DFT results

r2SCAN+rVV10 predicts that an isolated slab with 3 metal-atom layers built from bulk ferroelectric Pca21 Hf<sub>0.5</sub>Zr<sub>0.5</sub>O<sub>2</sub> in the (010) orientation ([001] polar axis, Hf and Zr on alternating atomic planes, pristine surfaces) (remark: not checked against measurements; it may have no barrier to the lower form; only metastable; the k-mesh can miss a band edge) has an electron affinity from the bulk band edge for the surface with the higher vacuum level of 3.33 eV and an electron affinity χ of the lower-E<sub>vac</sub> face, referenced to the bulk conduction band minimum of 3.18 eV.
one-shot HSE06 on r2SCAN+rVV10 orbitals and geometries predicts that a freestanding (110)-oriented cubic Fm-3m HfO<sub>2</sub> thin film with a thickness of 12 cation layers (clean surface, symmetry-constrained) (remark: not checked against measurements; keeps its phase only while its symmetry is held; the k-mesh can miss a band edge) has an electron affinity E<sub>vac</sub> − E<sub>C</sub> (bulk E<sub>C</sub>, avg. of both faces) of 0.83 eV.
r2SCAN+rVV10 predicts that a vacuum-separated ZrO<sub>2</sub> (-101) slab containing 8 cation layers and constructed from the monoclinic structure (space group P21/c) (pristine surface) (remark: not checked against measurements; the k-mesh can miss a band edge) has an electron affinity E<sub>vac</sub> − E<sub>C</sub> (bulk E<sub>C</sub>, avg. of both faces) of 2.53 eV.
one-shot HSE06 on r2SCAN+rVV10 orbitals and geometries gives a free-standing (001) film of 5 cation layers cut from anatase (I41/amd) TiO2 (bare) (remark: not checked against measurements; one-shot gaps come out too wide in this compound; the k-mesh can miss a band edge) an electron affinity E<sub>vac</sub> − E<sub>C</sub> (bulk E<sub>C</sub>, avg. of both faces) of 3.86 eV.